Calculated properties

methylated amorphous SiO2 (a model of SiOCH), with 2.8 Si-CH3 and 1.4 OH per nm², MoO2Cl2 adsorbed on a full inhibitor layer of bis(dimethylamino)dimethylsilane (bound by SiMe2(NMe2)2 + H* → SiC4H12N* + C2H7N; 0.7 per nm²), 1.45 nm² cell
functional: optB88-vdW//r2SCAN+rVV10
remark: not checked against measurements; one patch of a glass that a learned potential made; the slab may have a lower form
molecular adsorption energy (negative if bound): -0.64 eV